formula; space group; theory; result
triclinic LiSi3BO8; P1, triclinic; G₀W₀@r2SCAN, before the exciton; calculated Eg (G0W0, no excitonic correction) 8.97 eV
orthorhombic Fe2BiLaO6; Pmc21, orthorhombic; r2SCAN; "crystallographic density Dx 7.65 g/cm³; energy relative to competing phases 21 meV per atom; E_coh per atom 5.38 eV per atom"
rhombohedral MgGeBi2; R3m, rhombohedral; r2SCAN+rVV10; "crystallographic density Dx 7.36 g/cm³; energy relative to competing phases 121 meV per atom; E_coh per atom 2.75 eV per atom; electronic density of states at the Fermi level N(EF) 0.29 per eV per atom"
rhombohedral Pd3Ba2Ge; R-3m, rhombohedral; r2SCAN-L; atomic volume 22.5 Å³ per atom